DFT results

Calculations on intermetallic Y<sub>5</sub>Tl<sub>3</sub> [No. 193] with r²SCAN+rVV10 yield an energy of formation of -0.48 eV per atom.
With r²SCAN+rVV10, we obtain for K2Zn3Te4 [Ibam] an energy of formation of -0.79 eV per atom.